{"compound": "Hf4CuAu3 (110) surface", "space_group": "Pmm2", "method": "PBEsol", "remark": "perhaps lowered by a distortion", "surface energy σ [J/m²]": 1.7}
{"compound": "CsRbBa3RhTa3O13", "space_group": "Cmcm", "method": "HSE06", "calculated energy band gap [eV]": 2.6}